With DFT (r2SCAN), we obtain for Zn2Cu2Sr3Sb4 (No. 164) an average volume per atom of 27 Å³/atom. With DFT (r2SCAN), we obtain for Ti2KOTe2 (No. 123) an average volume per atom of 24 Å³/atom. Calculations on Zn3Al4Zr3N10 (R3m) with DFT (r2SCAN) yield an average volume per atom of 12 Å³/atom. With DFT (r2SCAN), we obtain for RuTiH3 (No. 63) an average volume per atom of 8 Å³/atom. Calculations on TiHf3O8 (No. 42) with DFT (r2SCAN) yield an average volume per atom of 11 Å³/atom. Calculations on Be3Pd2Ru2Mo (No. 123) with DFT (r2SCAN) yield an average volume per atom of 12 Å³/atom. Calculations on BaLiHS (No. 129) with DFT (r2SCAN) yield an average volume per atom of 20 Å³/atom. With DFT (r2SCAN), we obtain for KZnSO4Cl (No. 143) an average volume per atom of 19 Å³/atom.